Simulation summary

diamond (carbon), substitutional Be atom (Be_C), charge +1, spin 3/2, about Td symmetry, nucleus: C with 4 C at 1.51 to 1.55 Å, 2.53 Å from the atom with the most spin, mean of 12 alike | PBEsol on HSE06 geometries | isotropic ¹³C hyperfine coupling constant: -1.10 MHz | ¹³C anisotropic hyperfine parameter b (A∥ = a + 2b): 1.05 MHz | integrated spin magnetization in the atom's Voronoi volume: 0.028 electrons
3C-carborundum, Be-for-Si substitution (Be_Si), 3C polytype, charge -1, spin 1/2, about C3v symmetry, nucleus: C with 4 Si at 1.88 to 1.90 Å, 2.95 Å from the atom with the most spin, mean of 3 alike | DD-PBE0 on HSE06 geometries | isotropic ¹³C hyperfine coupling constant: 13.1 MHz | ¹³C anisotropic hyperfine parameter b (A∥ = a + 2b): 4.98 MHz | integrated spin magnetization in the atom's Voronoi volume: 0.045 electrons